Calculated properties

Task: estimate the r2SCAN-D4/SMD//B3LYP-D4 result for the aqueous cleavage of the Si-N bond of Si(OH)3-NH2 (a cluster model of silicon nitride) by H2SO4 (3 further explicit waters, etchant at 1 mol/L, its parts already together, associative path) (remark: this method missed its lab check).
Answer: G(reactant complex) − G(separated reactants) at 25 °C -30.4 kJ/mol

Q: What does DFT (r2SCAN) give for an In atom (bonded to 6 O; 3.99 Å from the defect) at an O vacancy holding one H (charge -1; as H on metal; the missing O was bonded to 4 In; nearest metals In at 1.9 Å, In at 2.0 Å, In at 2.3 Å, In at 2.9 Å and Zn at 3.7 Å) in indium zinc oxide (amorphous, 5 In per 1 Zn) (remark: not checked against measurements; a learned potential made the glass; it may ionize in a larger cell; metals trap two of the electrons, and in HSE06 such forms are almost never as stable as charge +1; without the cell's charged background, about 0.2 eV higher per unit of positive charge; with the core hole its sign may differ)?
A: The initial-state In 1s core-level binding energy shift relative to the In average in the defect-free film is -0.71 eV and the In 1s binding energy shift in the initial-state approximation, relative to the same atom without the defect is -0.09 eV.

Q: What does r2SCAN+rVV10//rev-vdW-DF2 give for BHI2 on Mo(111) (remark: the same calculation in rev-vdW-DF2 missed its lab check on binding energies; some starts fell apart, so it may be short-lived)?
A: The adsorption free energy in the harmonic approximation at 200 °C and 10 Pa is -0.26 eV, the adsorption free energy in the harmonic approximation at 300 °C and 10 Pa is 0.00 eV and the adsorption free energy in the harmonic approximation at 400 °C and 10 Pa is 0.24 eV.

Q: What does HISS give for an O vacancy with 2 N in place of 2 O beside it near the interface of amorphous HfO2 on monolayer WS2 (1.1 Å into the a-HfO2 from interface 1) (remark: one site in one model; involves a charge at which two N have bonded as N2 or its anion; the defect moves or rebonds away from this site; includes a wider rearrangement of the stack; the same calculation in HSE06 missed its lab check)?
A: The defect level (+6/+5) above the valence band edge of monolayer WS2 is 1.11 eV and the defect level (+5/0) above the valence band edge of monolayer WS2 is 1.52 eV.

Task: estimate the HSE06 on r2SCAN+rVV10 geometries result for a bilayer of GaSe-type GaInS2 (S-Ga-In-S from the bottom) on PtSe2 in AbC BccB stacking (stacking listed bottom to top, anions in uppercase, layers strained to a common in-plane lattice constant) (remark: not checked against measurements).
Answer: Ev(Γ) vs. top-surface vacuum level -6.525 eV, layer 1 contribution to the VBM (layers counted from the bottom) 100 %, layer 2 contribution to the VBM (layers counted from the bottom) 0.00 %, energy of the conduction band bottom at 0.44 of the Γ-to-M distance, measured from the vacuum level above -4.561 eV, layer-resolved CBM weight (layer 1, numbered bottom to top) 97 % and layer-resolved CBM weight (layer 2, numbered bottom to top) 3 %

Q: What does harmonic transition-state theory on optB88-vdW//rev-vdW-DF2 give for decomposition of adsorbed CH3C to adsorbed CH3 and adsorbed atomic carbon on Al-terminated Ni2Al3(10-11) (remark: the same calculation in rev-vdW-DF2 missed its lab check on barriers)?
A: The log10 of the forward rate constant in s⁻¹ at 200 °C is -4.2, the log10 of the forward rate constant in s⁻¹ at 300 °C is -1.2, the log10 of the forward rate constant in s⁻¹ at 400 °C is 0.9 and the log10 of the reverse rate constant in s⁻¹ at 300 °C, per site at unit coverages is -2.9.

Task: estimate the binary-encounter-Bethe (BEB) theory on G0W0 levels//ωB97X-D3(BJ) result for gaseous thiophene (remark: not checked against measurements).
Answer: total electron-impact ionization cross section at 70 eV 13.1 Å², total electron-impact ionization cross section at 100 eV 12.6 Å², total electron-impact ionization cross section at 200 eV 9.74 Å², total electron-impact ionization cross section at 500 eV 5.61 Å² and total electron-impact ionization cross section at 1000 eV 3.37 Å²

Q: What does DFT (r2SCAN) give for an O atom (bonded to 3 Ga and 1 Zn; 3.59 Å from the defect) at an O vacancy (charge +2; the missing O was bonded to 3 Ga; nearest metals Ga at 2.7 Å, Ga at 2.7 Å, Ga at 3.3 Å, Zn at 3.3 Å and Ga at 3.3 Å) in gallium zinc oxide (amorphous, 2 Ga per 1 Zn) (remark: such values missed their lab check; a learned potential made the glass)?
A: The C_Q(¹⁷O) is 4.65 MHz and the asymmetry ηQ of the quadrupole coupling tensor is 0.89.

Q: What does rev-vdW-DF2 give for *SiBrCl2 → *SiBrCl + *Cl on Mo5Si3(110) (Si-terminated) (remark: this method missed its lab check)?
A: The activation energy (Ea) relative to the adsorbed reactant state is 0.31 eV.

Task: estimate the DFT (PBEsol) result for a single W adatom on Cu(100) with Zn in a quarter of its top layer (remark: not checked against measurements; the adatom is metastable, as it's lower once it enters or rearranges the surface; functionals disagree on its spin; the added element's arrangement is assumed).
Answer: ΔE_hop, easy direction 0.954 eV and surface exchange barrier 0.404 eV

Task: estimate the rev-vdW-DF2 result for an ordered monolayer of the phosphonic acid C12H24F3O3P (R-PO(OH)2 → RPO3H* + ½ H2, R = 12,12,12-trifluorododecyl) on bare Co(0001) (4.76 molecules per nm², 1 per cell) (remark: this kind of calculation missed its lab check; such changes were mostly too negative).
Answer: ΔΦ -0.47 eV

Q: What does binary-encounter-Bethe (BEB) theory on G0W0 levels//ωB97X-D3(BJ) give for gaseous Rh(O)H2 (name: dihydridooxorhodium) (remark: not checked against measurements)?
A: The rate coefficient for ionization by electron impact (Maxwell–Boltzmann distribution, k_BT_e = 2 eV) is 2.2e-16 m³/s, the rate coefficient for ionization by electron impact (Maxwell–Boltzmann distribution, k_BT_e = 3 eV) is 1.8e-15 m³/s, the rate coefficient for ionization by electron impact (Maxwell–Boltzmann distribution, k_BT_e = 5 eV) is 1.1e-14 m³/s and the rate coefficient for ionization by electron impact (Maxwell–Boltzmann distribution, k_BT_e = 10 eV) is 5.8e-14 m³/s.